Calculated properties

When a defect pair of a substitutional strontium impurity at the zirconium site and a substitutional silicon impurity at the zirconium site (Sr(Zr)–Si(Zr)) in m-ZrO2 (charge -1, spin 1/2, about C1 symmetry, nucleus: Zr with 7 O at 2.08 to 2.27 Å, 2.27 Å from the atom with the most spin) is calculated with HSE06 hybrid DFT (remark: this charge is never the stable one; the isotropic part is numerically unsure by about 3 MHz; the isotropic part lacks core polarization), the a_iso(⁹¹Zr) is 10.7 MHz.